Calculated properties

r²SCAN+rVV10 predicts that a-ZnSnHfInOx (Zn:Sn:Hf:In = 39:28:25:8) (remark: a learned potential made the glass) has a volumetric mass density of 7.122 g/cc, a Young's modulus (Y) of 116 GPa, an avg. CN of cations of 5.37, a mean bond distance of 2.065 Å and a formation energy of -2.26 eV atom⁻¹. r²SCAN+rVV10 gives a-As–Sb–Se (48 at.% As, 14 at.% Sb and 38 at.% Se) (remark: a learned potential made the glass) a volumetric mass density of 4.829 g/cc, a Young's modulus (Y) of 18.9 GPa, an average coordination number of 2.65, a mean bond distance of 2.522 Å and a formation energy of -0.0162 eV atom⁻¹.